First-principles data

PET-OMAD-S (machine-learned potential) predicts that Al2AsSb [R-3m] has a volume of 20.4 Å³ per atom. SevenNet-l3i5+D3(BJ) (machine-learned potential) predicts that S1 Sb1 Sc1 Se1 Te1 [Cm, monoclinic] has a volume of 25.9 Å³ per atom. DFT-PBEsol predicts that YAl3N4 [R3m] has a volume of 12.1 Å³ per atom. EAM (force field) predicts that γ′-trinickel aluminide (biaxially strained by +1.2% in the (110) plane) has a volume of 11.2 Å³ per atom.